crystal  space group  system  theory  result
CaPdGa2Ge  I4mm  (100) surface, 8.2 Å film  DFT (r2SCAN)  WF 3.92 eV
Zr<sub>5</sub>N<sub>2</sub>  P-1  -  DFT (PBEsol)  D(E) averaged from about 0.4 eV below to about 0.4 eV above E<sub>F</sub> 0.711 states/eV per atom